Q: What does DFT-HSE06 give for a vacancy on the Mg sublattice in tetragonal ordered Mg0.5Cd0.5Te (#115) (remark: further charges may be stable)?
A: The transition level (2+/0) above Ev is 0.48 eV, the transition level (2+/0) below Ec is 1.89 eV, the transition level (0/2-) above Ev is 0.88 eV and the transition level (0/2-) below Ec is 1.48 eV.

Q: What does r2SCAN+rVV10 with HSE06 band edges give for Ag-site Tm in tetragonal ordered AgGa0.5Al0.5Te2 (#82) (on the 2a site, fractional coordinates 0, 0, 0) (remark: further charges may be stable; 4f levels left out)?
A: The double donor level (2+/+) above Ev is 1.16 eV, the double donor level (2+/+) below Ec is 0.48 eV, the donor level (+/0) above Ev is 1.44 eV and the donor level (+/0) below Ec is 0.21 eV.

Task: estimate the r2SCAN with HSE06 band edges result for a vacancy on the Ca sublattice in rhombohedral SrCaNF (#160).
Answer: double acceptor level (-/2-) above Ev 1.30 eV and double acceptor level (-/2-) below Ec 1.55 eV

Task: estimate the PBE0 result for a defect pair of F-site O and Ca-site Na in cubic calcium difluoride (CaF2) (#225) (remark: the host may rearrange around Na_Ca–O_F(+1)).
Answer: double donor level (2+/+) above Ev 1.17 eV

Task: estimate the DFT-HSE06 result for S on As's site in Sr2Zn2As3 (C2/m) (site 4i at 0.35 0 0.71).
Answer: donor level (+/0) above Ev 0.64 eV and donor level (+/0) below Ec 0.01 eV

Q: What does r2SCAN with HSE06 band edges give for O-site N in rhombohedral C3S (#160) (9b (0.12, 0.88, 0.46)) (remark: The perfect crystal gains by a distortion that a defect or a carrier set off in another calculation, so it is probably unstable at 0 K, and these numbers are for the undistorted form)?
A: The double donor level (2+/+) above Ev is 0.92 eV, the double donor level (2+/+) below Ec is 3.90 eV, the donor level (+/0) above Ev is 1.18 eV, the donor level (+/0) below Ec is 3.64 eV, the acceptor level (0/-) above Ev is 1.66 eV and the acceptor level (0/-) below Ec is 3.17 eV.

Q: What does DFT-HSE06 give for Al-site Cr in yttrium aluminum garnet (Y3Al5O12) (on the 16a site, fractional coordinates 0, 0, 0)?
A: The double donor level (2+/+) above Ev is 0.19 eV, the double donor level (2+/+) below Ec is 6.12 eV, the donor level (+/0) above Ev is 1.63 eV, the donor level (+/0) below Ec is 4.67 eV, the acceptor level (0/-) above Ev is 5.77 eV and the acceptor level (0/-) below Ec is 0.53 eV.

Task: estimate the DD-RSH-CAM result for F-site S in burpalite (Na2CaZrSi2O7F2) (4e site (0.37, 0.13, 0.99)) (remark: further charges may be stable).
Answer: transition level (3+/+) above Ev 3.25 eV, transition level (3+/+) below Ec 6.23 eV, donor level (+/0) above Ev 4.05 eV, donor level (+/0) below Ec 5.42 eV, acceptor level (0/-) above Ev 4.75 eV and acceptor level (0/-) below Ec 4.73 eV